Calculated properties

We ran r2SCAN+rVV10 on aniline adsorbed on amorphous Si3N4 with 4.3 NH2 and 4.3 NH per nm² (coverage 0.86 per nm², intact) (remark: one small patch, and a learned potential made the glass; the surface is metastable, as it has a lower form) and found that its shortest H···acceptor distance in an N-H···N hydrogen bond from the adsorbate is 2.06 Å and its largest Δr(N–H) upon adsorption is 0.015 Å.

We ran r2SCAN+rVV10 on Ga(acac)3 adsorbed on α-cristobalite SiO2(101) with 4.9 single silanols per nm² (coverage 0.61 per nm², intact) and found that its shortest O-H···O hydrogen bond length, from surface H to acceptor O is 1.74 Å, its largest Δr(Ga–O) upon adsorption is 0.049 Å, its largest Δr(C–O) upon adsorption is 0.016 Å and its largest Δr(C–C) upon adsorption is -0.012 Å.

We ran r2SCAN+rVV10 on benzaldehyde adsorbed on TiN(111), with a full layer of NH in the places of the next N (coverage 1.08 per nm², intact) (remark: an idealized termination) and found that its shortest N-H···O hydrogen bond length, from surface H to acceptor O is 2.25 Å, its largest Δr(C–O) upon adsorption is 0.017 Å and its largest Δr(C–C) upon adsorption is -0.014 Å.

When pyridine adsorbed on 4H-SiC(0001), with one OH on each top Si atom (coverage 1.02 per nm², intact) is calculated with r2SCAN+rVV10 (remark: an idealized termination), the shortest O-H···N hydrogen bond length, from surface H to acceptor N is 1.75 Å.